Calculated properties

Sn2VSe6 in C2/m, monoclinic, ε_[010] = +3%, uniaxial
functional: PBEsol+DMFT
max. long-lived d moment (PM state): 1.378 μ_B
max. instantaneous d moment: 2.110 μ_B
quasi-particle mass in units of the bare band mass: 2.224

Co7Mn in Fm-3m, cubic
functional: PBEsol+DMFT
max. long-lived d moment (PM state): 2.319 μ_B
max. instantaneous d moment: 2.891 μ_B

Al2Co5Ti3 in P4/mmm, tetragonal, +2.4% biaxial strain parallel to (001), zero out-of-plane strain
functional: PBEsol+DMFT
max. long-lived d moment (PM state): 0.560 μ_B
max. instantaneous d moment: 1.605 μ_B
quasi-particle mass in units of the bare band mass: 1.622

CrPbS2 in P4/nmm, tetragonal
functional: PBEsol+DMFT
max. long-lived d moment (PM state): 3.628 μ_B
max. instantaneous d moment: 3.789 μ_B

double perovskite RuLa2LiO6, ε_[100] = +1%, uniaxial
functional: PBEsol+DMFT
max. long-lived d moment (PM state): 2.328 μ_B
max. instantaneous d moment: 2.651 μ_B

ZrMnO4 in P21/c, at 3 GPa
functional: PBEsol+DMFT
max. long-lived d moment (PM state): 2.962 μ_B
max. instantaneous d moment: 3.160 μ_B

PbCoLaN in P4/nmm, tetragonal
functional: PBEsol+DMFT
max. long-lived d moment (PM state): 0.681 μ_B
max. instantaneous d moment: 1.499 μ_B
quasi-particle mass in units of the bare band mass: 2.138

CuCa2O3 in Immm, orthorhombic, at a pressure of 5 GPa
functional: PBEsol+DMFT
max. long-lived d moment (PM state): 0.740 μ_B
max. instantaneous d moment: 0.901 μ_B

V5Se2 in I4/mmm
functional: PBEsol+DMFT
max. long-lived d moment (PM state): 0.277 μ_B
max. instantaneous d moment: 1.904 μ_B
quasi-particle mass in units of the bare band mass: 1.311

L12 Co3Ti, (110) plane strained biaxially by -3%
functional: PBEsol+DMFT
max. long-lived d moment (PM state): 0.314 μ_B
max. instantaneous d moment: 1.617 μ_B
quasi-particle mass in units of the bare band mass: 1.563

FeGeAl in I4mm, tetragonal
functional: PBEsol+DMFT
max. long-lived d moment (PM state): 0.714 μ_B
max. instantaneous d moment: 1.758 μ_B
quasi-particle mass in units of the bare band mass: 2.477

WTiCSi in R3m, rhombohedral, (0001) plane strained biaxially by +1.2%
functional: PBEsol+DMFT
max. long-lived d moment (PM state): 0.121 μ_B
max. instantaneous d moment: 1.568 μ_B
quasi-particle mass in units of the bare band mass: 1.067